Formula	Symmetry	Method	Result
SrPdS2	I41/amd	r²SCAN	heat of formation -1.37 eV/atom
CH3NH3TlGe2Cl6	P1	an optimally tuned hybrid (PBE-based)	optimally tuned short-range exact-exchange fraction 40.1 %; position variance ⟨r²⟩ − ⟨r⟩² of the tuning Wannier function 1.43 Å²